First-principles data

DFT-HSE06 predicts that interstitial Cu complexed with a Mg-for-Si substitution (Cu(i)–Mg(Si)) in low quartz (SiO2) (charge +2, spin 3/2, about C1 symmetry, nucleus: Cu with 3 O at 1.85 to 1.94 Å, part of the defect, 3.95 Å from the atom with the most spin) (remark: transition-metal guests' couplings missed their lab check; much of the isotropic part may be the PAW potential's error; the orbital term is left out, and may be large) has an isotropic hyperfine coupling constant a_iso for ⁶³Cu of -54.5 MHz.

DD-PBE0 on HSE06 geometries predicts that interstitial Cu complexed with a Ca-for-Al substitution (Cu(i)–Ca(Al)) in sapphire (Al2O3) (charge -1, spin 1/2, about C3 symmetry, nucleus: Cu with 6 O at 2.10 to 2.24 Å and 1 Al at 2.14 Å, part of the defect, 2.14 Å from the atom with the most spin) (remark: transition-metal guests' couplings missed their lab check; this charge is never the stable one; much of the isotropic part may be the PAW potential's error; the orbital term is left out, and may be large) has an isotropic hyperfine coupling constant a_iso for ⁶³Cu of 1950 MHz.